First-principles data

compound & system & theory & mean Ba charge state from Bader partitioning, positive for electron loss [e] & mean Zr charge state from Bader partitioning, positive for electron loss [e] & mean O charge state from Bader partitioning, positive for electron loss [e] \\
\hline
polar orthorhombic (Pca21) ZrO$_{2}$ with Ba on 3.12% of the cation sites and compensating vacancies on 1.56% of the O sites & (111) film, equibiaxial strain 0%, one SQS realization, cell contents Zr$_{31}$BaO$_{63}$ & r2SCAN+rVV10 & 1.53 & 2.68 & -1.34 \\